Simulation summary

| Compound | Symmetry | Method | Remark | Result |
|---|---|---|---|---|
| Ca2Cu3Ge | P6_3/mmc, hexagonal | DFT (PBEsol) | - | near-Fermi-level density of states (DOS, window half-width ≈ 0.4 eV) 0.410 states/eV per atom; G_Hill 44.05 GPa; Hill-averaged Young's modulus 111.1 GPa; C11 140.3 GPa; C12 50.22 GPa; C13 40.18 GPa |
| ordered Hf0.5Zr0.5S0.25Se1.75 | P3m1, trigonal | r2SCANh | - | computed largest E_g near the Fermi energy 1.149 eV; computed energy of the lowest unoccupied state relative to the highest occupied state 1.149 eV |
| Li5CaZn5Sn | Cm, monoclinic | AM05 | doubtful: the cell and its end members may not have kept one structure | ΔE_mix vs. Immm Ca6Zn5Sn and Immm Li6Zn5Sn 46.88 meV per atom |
| Pd2MnTe4 | I4_1/amd, tetragonal | hybrid DFT (HSE06) | - | near-Fermi-level density of states (DOS, window half-width ≈ 0.4 eV) 0.502 states/eV per atom; spin polarization ratio near the Fermi energy -18.26 %; max. atomic spin moment m_s 4.462 μ_B |